clean copper (111) surface, reaction benzaldehyde → C7H5O* + H* (by C-H scission), 0.88 nm² cell
functional: optB88-vdW//r²SCAN+rVV10
remark: not checked against measurements
ΔE, separated reactants → adsorbed products: -0.05 eV

aqueous conversion of [Cu(C2H4N4)(OH)(H2O)3]⁺ (square pyramidal, doublet, ligand bound by 1 ring N, protonated at ring N) to [Cu(C2H3N4)(H2O)4]⁺ (square pyramidal, doublet, ligand bound by 1 ring N), balanced by liquid water; ligand, in any protonation state: 3-amino-1,2,4-triazole
functional: LC-ωPBE-D3(BJ)/SMD//B3LYP-D4 with no outer waters
remark: not checked against measurements
standard Gibbs energy change at 25 °C: 12.3 kJ/mol